Simulation summary

Formula, System, Functional, Stockholder (Hirshfeld) charge on Sc [e], net Hirshfeld charge on the single-atom hydrogen ligand of the central scandium [e], Hirshfeld q(OMe) per ligand [e]
gaseous ScH(OMe)2, name: hydridodimethoxoscandium, ωB97X-D3(BJ), 0.77, -0.25, -0.26